[HSE06-D3(BJ)//r2SCAN+rVV10] amorphous SiO2 with 4.1×10¹⁴ OH/cm², reaction aniline → NHPh* + H* (by N-H scission, opening one of the surface's Si-O bonds), in-plane cell area 1.45 nm² (remark: not checked against measurements; one patch of a glass that a learned potential made; the slab has a lower form): reaction energy to the adsorbed products, relative to the separated reactants = -0.51 eV
[ωB97M-V//r2SCAN+rVV10] MgCl2(10-14), reaction Mg* + 2 Cl* + 2 CH3CN(g) → Mg vacancy + MgCl2(CH3CN)2(g) at a top Mg atom (originally bonded to 5 Cl), 1.56 nm² cell (remark: not checked against measurements): total reaction energy per atom removed = 1.52 eV
[RPBE on rescaled PBEsol geometries] (20-21)-oriented ruthenium surface (P63/mmc, hexagonal), vicinal surface without reconstruction, (10-11) terraces ending in two closely spaced planes, edge termination most favoured by PBEsol, whose most undercoordinated atom is 8-coordinate Ru (remark: not checked against measurements): work function φ = 4.66 eV; vs experiment: Ru (hcp, P63/mmc): work function = 4.71 eV (298 K)
[vdW-DF2] Ti(OMe)4 adsorbed on bare Mo(110), molecular adsorption, coverage 0.89 nm⁻² (remark: the same calculation in r2SCAN+rVV10 missed its lab check; counts from the monomer, though the vapour can be largely dimers): adsorption energy (negative if bound) = -2.03 eV
[DFT (r2SCAN)] silver (Fm-3m, cubic), pure shear stress on the (001) plane in the [100] direction: relative change in shear-plane spacing at 12.2% shear strain = 4.1 %, relative change in shear-plane spacing at 14% shear strain = 5.4 %
[hybrid DFT (HSE06)] an O vacancy near the interface of amorphous Al2O3 on amorphous SiO2, 3.7 Å into the amorphous Al2O3 from interface 1, at a site bonded to 3 Al (remark: one site in one model; shallow levels aren't counted; includes a wider rearrangement of the stack; a lower structure may be missing): stable charge state at the VBM of amorphous Al2O3 = 2 e, stable charge state at the CBM of amorphous Al2O3 = 0.00 e
[scalar-relativistic r2SCAN] Ne–Kr pair (neutral atoms, isolated), screened-to-unscreened ratio of the internuclear potential, for the lowest state found (remark: this method missed its lab check on noble gases' repulsion below 80 eV): screening function χ at an internuclear separation of 1.6 Å = 0.00277, screening function χ at an internuclear separation of 1.8 Å = 0.00156, screening function χ at an internuclear separation of 2 Å = 0.000839, screening function χ at an internuclear separation of 2.2 Å = 0.000432, screening function χ at an internuclear separation of 2.4 Å = 0.000212, screening function χ at an internuclear separation of 2.6 Å = 9.78e-05
[ωB97X-D3(BJ)] the gas-phase ligand exchange SiCl4 + SiH3N(CH3)2 → SiCl3N(CH3)2 + SiH3Cl: entropy of activation at 298 K with respect to the free reactants (singlet channel, 1 bar standard state) = -195.1 J/(mol K), ZPE(TS) − ΣZPE(isolated reactants) for the singlet path = 10.6 kJ/mol
[r2SCAN+rVV10] acetylacetone (enol) adsorbed on bare rutile TiO2(110), molecular adsorption, coverage 0.87 nm⁻² (remark: at best metastable, as a reacted form is lower in r2SCAN+rVV10): E_def(surface) = 0.32 eV, adsorbate distortion energy = 0.11 eV, ΔE_int of the deformed adsorbate and slab = -2.14 eV, nonlocal correlation contribution to the adsorption energy (dispersion) = -0.55 eV
[DFT (r2SCAN)] amorphous InGaZnO4, Zn atom (bonded to 4 O at 1.91 to 2.17 Å), melt-quench model no. 4, without defects (remark: such values missed their lab check; a learned potential made the glass; the sign means little, as η is near 1): ⁶⁷Zn NQCC (C_Q) = -19.2 MHz, EFG asymmetry parameter η = 0.93
[rev-vdW-DF2] reaction SiCl2N(C(CH3)(NCH3))(CH3)* → Me-amd* + SiCl2* on Ni/Si-terminated NiSi(010) (axes b < a < c), Me-amd: N,N'-dimethylacetamidinate: d_TS(N-Si), breaking bond = 2.49 Å, modulus of the imaginary harmonic frequency of the transition structure on a rigid slab = 85 cm^-1, total net Bader charge of the adsorbed species in the TS geometry = -0.75 e, change in forward activation energy on including zero-point energy = 0.00 eV
[LAK on r2SCAN geometries] amorphous 3:1:1 indium-gallium-zinc oxide, O atom (bonded to 3 In and 1 Zn; 3.08 Å from the defect) at an O vacancy holding two H (charge 0; as two H on metals; the missing O was bonded to 1 In and 3 Zn; nearest metals Zn at 1.9 Å, Zn at 2.1 Å, In at 2.1 Å, Zn at 2.8 Å and Zn at 3.3 Å) (remark: such values missed their lab check; a learned potential made the glass): oxygen-17 quadrupolar coupling C_Q = -2.17 MHz
[vdW-DF2] ClF3 on the bare CoSi2(111) surface, terminated by a complete Si-Co-Si trilayer, coverage 0.91 per nm², reacted: split into Cl (on Si) and 3 × F (on Si), 3 Cl-F bonds opened (remark: the slab relaxes otherwise than in r2SCAN+rVV10; distant slab atoms move, so it may depend on the cell's size): shortest bond from adsorbate F to surface Si = 1.64 Å
[r2SCAN + Boltzmann transport with a constant relaxation time] theta-CuGa2 (P4/mmm, tetragonal), r²SCAN geometry (remark: this method missed its lab check on Hall coefficients for a constant mean free path; a component's sign depends on the scattering that is assumed): low-field ordinary Hall constant at 295 K for a field applied along the a direction (positive if hole-like) = -0.528 ×10⁻¹⁰ m³/C, low-field ordinary Hall coefficient R_H at 295 K for B ∥ c = 0.158 ×10⁻¹⁰ m³/C, directional mean of the ordinary Hall coefficient for ω_cτ ≪ 1 at 295 K (R_H < 0 for electrons) = -0.299 ×10⁻¹⁰ m³/C
[r2SCAN+rVV10 with HSE06 band edges] α-SnO (P4/nmm), Cu on Sn's site, in the growth that favours it most, with chemical potentials relative to the elements of -0.03 eV for Cu and 0 eV for Sn (remark: an unsure finite-size correction; not checked against measurements): defect formation energy at the valence band maximum (q = 0) = 1.58 eV, defect formation energy at the valence band maximum (q = -1) = 2.06 eV, defect formation enthalpy with the Fermi energy at midgap = 1.58 eV
[DFT (PBEsol)] silicon (Fd-3m, cubic), constant hydrostatic P = 4 GPa, tension ∥ [111], other σ_ij relaxed, σ and ε referenced to the state under P alone: σ_true at 1% tensile strain = 1.85 GPa, σ_true at 2.5% tensile strain = 4.58 GPa, σ_true at 5% tensile strain = 9.00 GPa, σ_true at 7.5% tensile strain = 13.1 GPa, σ_true at 10% tensile strain = 16.8 GPa, σ_true at 12.5% tensile strain = 20.0 GPa
[HSE06 (partly with r2SCAN force constants) + T-matrix and Boltzmann transport] diamond-cubic Ge (Fd-3m), interstitial Cu, charge +1, no free-carrier scattering, 1e20 defects/cm³, 300 K, relaxation-time approximation (remark: the same calculation in r2SCAN missed its lab check on dopants that give free carriers; rough, as an atom is too loosely held to be harmonic; rough, as it relaxed to another structure than r2SCAN's; that move may be an artifact of one k-point): phonon frequency f_50 at 50% of the accumulated κ_ph = 0.94 THz, phonon mean-free-path threshold below which 50% of heat conduction occurs = 1000 nm
[DFT (PBEsol)] Hf0.5Zr0.5O2:(Lu,Nb) in the polar Pca2₁ phase, on 12.5% and 12.5% of cation sites respectively, fully relaxed Hf12Zr12Lu4Nb4O64 supercell, one special quasi-random structure: mean strain-clamped static permittivity, electronic plus ionic = 26.0, ε_aa(0) at fixed strain, a being the long axis = 22.9, constant-strain static dielectric constant, b-axis component = 28.8, static relative permittivity ε_r along the polar c-axis at constant strain = 26.2
[RPBE//rev-vdW-DF2] reaction Rh(C2H4)2(acac)* → Rh(C2H4)2* + acac* on Rh(211) precovered with 11.2 B per nm², 1.78 nm² cell, acac: acetylacetonate (remark: DFT didn't follow the whole path): barrier height from the adsorbed reactant to the transition state = 0.66 eV, E_TS relative to the gas-phase reactant = 0.76 eV
[rev-vdW-DF2] Cl atom adsorbed on Ir(111) at an I precoverage of 5.8 nm⁻², slab cell with a surface area of 1.03 nm² (remark: this method missed its lab check on clean surfaces): adsorption energy E_ads (negative = bound) = -3.09 eV, E_ads − E_ads(clean surface), positive if weaker = 0.13 eV
[DFT (r2SCAN)] interfacial B in the Mo(110)/N-TaN(0001) coincidence interface (N-terminated TaN, WC structure type), areal solute density 1/1.05 nm⁻², commensurate 15:14 surface cells, θ = 0.4°, ε(TaN) = 1.4%, -0.7% (remark: not checked against measurements; an idealized interface, with no sites tried inside the TaN; the fracture surfaces are metastable): E_FS^seg, bulk Mo interstitial site to TaN fracture surface (negative if bound) = -3.41 eV
[PBE0-D3(BJ) on r2SCAN+rVV10 geometries] a-SiBCN (8 at.% H, Si28B24N54C8H10 supercell), reaction B-N + H2 → B-H + H-N of one molecule with one B-N bond, at one 1.4 Å bond picked as typical, with the attacked B bonded to 2 N and 1 C, and the leaving N to 1 H, 1 B and 1 Si at angles of 120° and 123° to the bond (remark: not checked against measurements; the glass is a bond-switching model; this glass's gap and easiest reactions may be those of defects): ΔE(free molecule + empty glass → pre-reaction complex) = -0.17 eV
[DFT (r2SCAN)] amorphous Ga2O3, O atom (neighbours Ga at 1.85 Å (which has 4 O), Ga at 1.85 Å (4 O), Ga at 2.05 Å (4 O); 2.84 Å from the defect) at an O vacancy (charge +1; the missing O was bonded to 3 Ga; nearest metals Ga at 1.8 Å, Ga at 1.9 Å, Ga at 2.6 Å, Ga at 3.1 Å and Ga at 3.5 Å) (remark: not checked against measurements; a learned potential made the glass; this form is never the stable one in HSE06): ¹⁷O isotropic hyperfine coupling constant = -90.0 MHz, oxygen-17 principal hyperfine parameter A of smallest magnitude = -80.0 MHz, principal ¹⁷O hyperfine coupling constant of intermediate magnitude = -80.0 MHz, ¹⁷O hyperfine principal value (largest in magnitude) = -111 MHz
[PBEsol on HSE06 geometries] β-Si3N4 (P63/m), Zr on Si's site, charge -1, spin 1/2, about Cs symmetry, nucleus: N with 3 Si at 1.73 to 1.76 Å, 3.16 Å from the atom with the most spin: ¹⁴N isotropic hyperfine coupling constant = 23.6 MHz, ¹⁴N dipolar HFCC A_dip (A∥ = A_iso + 2A_dip) = 1.25 MHz, ¹⁴N nuclear quadrupole coupling constant = -2.00 MHz, spin-up minus spin-down electron count in the atom's Voronoi cell = 0.049 electrons
[LDA on r2SCAN+rVV10 geometries] wurtzite Al0.67Sc0.33N(0001) film sandwiched between two Al(111) electrodes under short-circuit boundary conditions, 8 cation planes thick, ordered alloy with zigzag chains of the rarer cation, fcc Al strained to fit the film, abrupt single-domain model, with 1/3 O added for each outermost cation at its top interface, at the top electrode (remark: the same calculation in r2SCAN+rVV10 missed its lab check; an electrode reconstructed; includes any change in the interface's bonding): electron barrier change ΔΦ_n upon polarization switching (away from the electrode minus toward it) = 0.97 eV
[ωB97X-D3(BJ)] gaseous TaCl3(NEtMe), name: trichloro(ethylmethylamido)tantalum: maximum Cl-Ta-N angle = 123 deg
[hybrid DFT (HSE06)] sapphire (alumina), copper interstitial migration, path: the lowest for long-range travel, charge +2 (remark: not checked against measurements): migration energy barrier = 2.11 eV, volume of migration, defined as +∂E_m/∂p = 4.8 Å3
[r2SCAN+rVV10] F-terminated wurtzite ZnO(10-10) with 11.9 F/nm², ligand transfer F* + Zn(CH3)2 → CH3* + ZnF(CH3), which hands CH3 to a top Zn atom (originally bonded to 4 F and 1 O), 1.34 nm² slab cell (remark: other bonds change too; the surface is metastable, as it has a lower form): length of the C–Zn bond formed in the reaction, in the product geometry = 1.95 Å
[hybrid DFT (HSE06)] monoclinic hafnium oxide (P21/c, monoclinic), carbon–fluorine defect pair (C(O)–F(O)), lowest-energy configuration for each charge state (remark: not checked against measurements): relaxation volume of the defect with charge -1, electron chemical potential at the VBM = 6.9 Å3, relaxation volume in charge state -1 with the Fermi level at the conduction band minimum = 6.9 Å3, gradient of formation energy against tensile biaxial strain, (001) plane, charge -1, p-type limit (E_F at VBM) = -128 meV/%, formation energy change per unit tensile strain under [100] uniaxial stress, q = -1, E_F at the valence band maximum = -96 meV/%
[r2SCAN+rVV10] free-standing (111) slab of polar orthorhombic (Pca21) Hf0.5Zr0.5O2 with 5 cation layers, alternating hafnium and zirconium planes, polar direction c, 1 by 2 cell of area 91 Å² in which the positive face gains 1 F⁻ and the negative face has 1 O replaced by F (remark: not checked against measurements): polar displacement in the middle of the film as a fraction of the bulk value, along the bulk displacement direction = 90 %, absolute in-plane polar displacement of the cations with respect to the anions at mid-film = 0.233 Å, polar displacement of cations relative to anions at the film center, toward the positive surface = 0.121 Å
[DFT (r2SCAN)] amorphous 4:2:3 indium-gallium-zinc oxide, In atom (bonded to 5 O; 3.76 Å from the defect) at an O vacancy holding two H (charge +2; as one H on metal and a hydroxyl; the missing O was bonded to 4 In; nearest metals In at 2.1 Å, In at 2.3 Å, In at 2.6 Å, In at 2.6 Å and In at 3.3 Å) (remark: not checked against measurements; a learned potential made the glass; without the cell's charged background, about 0.2 eV higher per unit of positive charge; with the core hole its sign may differ): initial-state In 1s core-level binding energy shift relative to the In average in the defect-free film = -0.10 eV, defect-induced initial-state shift in the In 1s binding energy of the same atom = -0.05 eV
[r2SCAN+rVV10] bare rutile SnO2(110), top Sn atom (originally bonded to 5 O) carrying 1 hfac (the surface has 1 H on its O atoms), 1.29 nm² cell (remark: sensitive to the slab's thickness): Bader charge q of the tin atom = 2.63 e, total ligand charge from Bader analysis = -0.76 e, outward movement of the Sn atom = 0.12 Å, shortest Sn–surface bond length = 2.04 Å, remaining surface coordination of the Sn atom, ligands excluded = 5